Computed values

Task: estimate the binary-encounter-Bethe (BEB) theory on G0W0 levels//ωB97X-D3(BJ) result for gaseous Sn(NH2)4 (name: tetraamidotin) (remark: not checked against measurements).
Answer: total cross section for ionization by electron impact at 70 eV 15.3 Å², total cross section for ionization by electron impact at 100 eV 14.8 Å², total cross section for ionization by electron impact at 200 eV 11.8 Å², total cross section for ionization by electron impact at 500 eV 6.88 Å² and total cross section for ionization by electron impact at 1000 eV 4.16 Å²

Task: estimate the binary-encounter-Bethe (BEB) theory on G0W0 levels//ωB97X-D3(BJ) result for gaseous InEt2(hmds) (name: (bis(trimethylsilyl)amido)diethylindium (INCA-1)) (remark: not checked against measurements).
Answer: total cross section for ionization by electron impact at 70 eV 46.0 Å², total cross section for ionization by electron impact at 100 eV 44.2 Å², total cross section for ionization by electron impact at 200 eV 34.6 Å², total cross section for ionization by electron impact at 500 eV 20.1 Å² and total cross section for ionization by electron impact at 1000 eV 12.2 Å²

Q: What does binary-encounter-Bethe (BEB) theory on G0W0 levels//ωB97X-D3(BJ) give for gaseous SnMe3(CH2tBu) (name: trimethyl(neopentyl)tin) (remark: not checked against measurements)?
A: The total cross section for ionization by electron impact at 70 eV is 29.1 Å², the total cross section for ionization by electron impact at 100 eV is 27.9 Å², the total cross section for ionization by electron impact at 200 eV is 21.5 Å², the total cross section for ionization by electron impact at 500 eV is 12.3 Å² and the total cross section for ionization by electron impact at 1000 eV is 7.40 Å².

Task: estimate the binary-encounter-Bethe (BEB) theory on G0W0 levels//ωB97X-D3(BJ) result for gaseous SrI2 (name: strontium diiodide) (remark: not checked against measurements).
Answer: total cross section for ionization by electron impact at 70 eV 15.5 Å², total cross section for ionization by electron impact at 100 eV 13.8 Å², total cross section for ionization by electron impact at 200 eV 9.60 Å², total cross section for ionization by electron impact at 500 eV 5.11 Å² and total cross section for ionization by electron impact at 1000 eV 2.97 Å²

Q: What does binary-encounter-Bethe (BEB) theory on G0W0 levels//ωB97X-D3(BJ) give for gaseous MoBr2(CO)4 (name: dibromotetracarbonylmolybdenum) (remark: not checked against measurements)?
A: The total cross section for ionization by electron impact at 70 eV is 25.9 Å², the total cross section for ionization by electron impact at 100 eV is 25.3 Å², the total cross section for ionization by electron impact at 200 eV is 20.3 Å², the total cross section for ionization by electron impact at 500 eV is 12.1 Å² and the total cross section for ionization by electron impact at 1000 eV is 7.37 Å².

Q: What does binary-encounter-Bethe (BEB) theory on G0W0 levels//ωB97X-D3(BJ) give for gaseous GeH2(NMe2)2 (name: bis(dimethylamino)germane) (remark: not checked against measurements)?
A: The total cross section for ionization by electron impact at 70 eV is 21.6 Å², the total cross section for ionization by electron impact at 100 eV is 20.9 Å², the total cross section for ionization by electron impact at 200 eV is 16.3 Å², the total cross section for ionization by electron impact at 500 eV is 9.45 Å² and the total cross section for ionization by electron impact at 1000 eV is 5.69 Å².

Task: estimate the binary-encounter-Bethe (BEB) theory on G0W0 levels//ωB97X-D3(BJ) result for gaseous GaH(NH2) (name: amidohydridogallium) (remark: not checked against measurements).
Answer: total cross section for ionization by electron impact at 70 eV 6.71 Å², total cross section for ionization by electron impact at 100 eV 6.52 Å², total cross section for ionization by electron impact at 200 eV 5.35 Å², total cross section for ionization by electron impact at 500 eV 3.37 Å² and total cross section for ionization by electron impact at 1000 eV 2.15 Å²

Q: What does binary-encounter-Bethe (BEB) theory on G0W0 levels//ωB97X-D3(BJ) give for gaseous MoCl4(OMe) (name: tetrachloro(methoxo)molybdenum) (remark: not checked against measurements)?
A: The total cross section for ionization by electron impact at 70 eV is 23.5 Å², the total cross section for ionization by electron impact at 100 eV is 22.7 Å², the total cross section for ionization by electron impact at 200 eV is 17.8 Å², the total cross section for ionization by electron impact at 500 eV is 10.3 Å² and the total cross section for ionization by electron impact at 1000 eV is 6.23 Å².

Task: estimate the binary-encounter-Bethe (BEB) theory on G0W0 levels//ωB97X-D3(BJ) result for gaseous Fe(OH)2 (name: dihydroxoiron) (remark: not checked against measurements).
Answer: total cross section for ionization by electron impact at 70 eV 7.83 Å², total cross section for ionization by electron impact at 100 eV 8.08 Å², total cross section for ionization by electron impact at 200 eV 7.18 Å², total cross section for ionization by electron impact at 500 eV 4.70 Å² and total cross section for ionization by electron impact at 1000 eV 2.99 Å²

Task: estimate the binary-encounter-Bethe (BEB) theory on G0W0 levels//ωB97X-D3(BJ) result for gaseous ZnMe2(NHMe2) (name: (dimethylamine)dimethylzinc) (remark: not checked against measurements).
Answer: total cross section for ionization by electron impact at 70 eV 18.4 Å², total cross section for ionization by electron impact at 100 eV 18.1 Å², total cross section for ionization by electron impact at 200 eV 14.9 Å², total cross section for ionization by electron impact at 500 eV 9.22 Å² and total cross section for ionization by electron impact at 1000 eV 5.75 Å²

Task: estimate the binary-encounter-Bethe (BEB) theory on G0W0 levels//ωB97X-D3(BJ) result for gaseous CoCl(CO)2 (name: dicarbonylchlorocobalt) (remark: not checked against measurements).
Answer: total cross section for ionization by electron impact at 70 eV 12.4 Å², total cross section for ionization by electron impact at 100 eV 12.8 Å², total cross section for ionization by electron impact at 200 eV 11.2 Å², total cross section for ionization by electron impact at 500 eV 7.19 Å² and total cross section for ionization by electron impact at 1000 eV 4.54 Å²

Q: What does binary-encounter-Bethe (BEB) theory on G0W0 levels//ωB97X-D3(BJ) give for gaseous P(iPr)3 (name: triisopropylphosphine) (remark: not checked against measurements)?
A: The total cross section for ionization by electron impact at 70 eV is 31.4 Å², the total cross section for ionization by electron impact at 100 eV is 30.1 Å², the total cross section for ionization by electron impact at 200 eV is 23.3 Å², the total cross section for ionization by electron impact at 500 eV is 13.4 Å² and the total cross section for ionization by electron impact at 1000 eV is 8.06 Å².

Task: estimate the binary-encounter-Bethe (BEB) theory on G0W0 levels//ωB97X-D3(BJ) result for gaseous BH(NH2)2 (name: diaminoborane) (remark: not checked against measurements).
Answer: total cross section for ionization by electron impact at 70 eV 7.84 Å², total cross section for ionization by electron impact at 100 eV 7.67 Å², total cross section for ionization by electron impact at 200 eV 6.13 Å², total cross section for ionization by electron impact at 500 eV 3.62 Å² and total cross section for ionization by electron impact at 1000 eV 2.20 Å²

Task: estimate the binary-encounter-Bethe (BEB) theory on G0W0 levels//ωB97X-D3(BJ) result for gaseous GaMe(CF3) (name: methyl(trifluoromethyl)gallium) (remark: not checked against measurements).
Answer: total cross section for ionization by electron impact at 70 eV 11.0 Å², total cross section for ionization by electron impact at 100 eV 11.3 Å², total cross section for ionization by electron impact at 200 eV 9.95 Å², total cross section for ionization by electron impact at 500 eV 6.48 Å² and total cross section for ionization by electron impact at 1000 eV 4.14 Å²

Q: What does binary-encounter-Bethe (BEB) theory on G0W0 levels//ωB97X-D3(BJ) give for gaseous TeH(NEtMe) (name: (ethylmethylamido)hydridotellurium) (remark: not checked against measurements)?
A: The total cross section for ionization by electron impact at 70 eV is 17.4 Å², the total cross section for ionization by electron impact at 100 eV is 16.5 Å², the total cross section for ionization by electron impact at 200 eV is 12.6 Å², the total cross section for ionization by electron impact at 500 eV is 7.20 Å² and the total cross section for ionization by electron impact at 1000 eV is 4.32 Å².

Task: estimate the binary-encounter-Bethe (BEB) theory on G0W0 levels//ωB97X-D3(BJ) result for gaseous BF(NH2) (name: amidofluoroboron) (remark: not checked against measurements).
Answer: total cross section for ionization by electron impact at 70 eV 5.46 Å², total cross section for ionization by electron impact at 100 eV 5.52 Å², total cross section for ionization by electron impact at 200 eV 4.65 Å², total cross section for ionization by electron impact at 500 eV 2.88 Å² and total cross section for ionization by electron impact at 1000 eV 1.79 Å²

Task: estimate the binary-encounter-Bethe (BEB) theory on G0W0 levels//ωB97X-D3(BJ) result for gaseous RuH(PF3)4 (name: hydridotetrakis(trifluorophosphine)ruthenium) (remark: not checked against measurements).
Answer: total cross section for ionization by electron impact at 70 eV 27.6 Å², total cross section for ionization by electron impact at 100 eV 29.1 Å², total cross section for ionization by electron impact at 200 eV 26.0 Å², total cross section for ionization by electron impact at 500 eV 16.9 Å² and total cross section for ionization by electron impact at 1000 eV 10.7 Å²

Task: estimate the binary-encounter-Bethe (BEB) theory on G0W0 levels//ωB97X-D3(BJ) result for gaseous ZnMe(NSi2H6) (name: (disilylamido)(methyl)zinc) (remark: not checked against measurements).
Answer: total cross section for ionization by electron impact at 70 eV 16.3 Å², total cross section for ionization by electron impact at 100 eV 15.9 Å², total cross section for ionization by electron impact at 200 eV 12.8 Å², total cross section for ionization by electron impact at 500 eV 7.79 Å² and total cross section for ionization by electron impact at 1000 eV 4.84 Å²

Q: What does binary-encounter-Bethe (BEB) theory on G0W0 levels//ωB97X-D3(BJ) give for gaseous IrH2F (name: fluorodihydridoiridium) (remark: not checked against measurements)?
A: The total cross section for ionization by electron impact at 70 eV is 8.77 Å², the total cross section for ionization by electron impact at 100 eV is 8.71 Å², the total cross section for ionization by electron impact at 200 eV is 7.22 Å², the total cross section for ionization by electron impact at 500 eV is 4.43 Å² and the total cross section for ionization by electron impact at 1000 eV is 2.73 Å².

Task: estimate the binary-encounter-Bethe (BEB) theory on G0W0 levels//ωB97X-D3(BJ) result for gaseous SiClBrI2 (name: bromochlorodiiodosilane) (remark: not checked against measurements).
Answer: total cross section for ionization by electron impact at 70 eV 20.9 Å², total cross section for ionization by electron impact at 100 eV 19.3 Å², total cross section for ionization by electron impact at 200 eV 14.1 Å², total cross section for ionization by electron impact at 500 eV 7.79 Å² and total cross section for ionization by electron impact at 1000 eV 4.60 Å²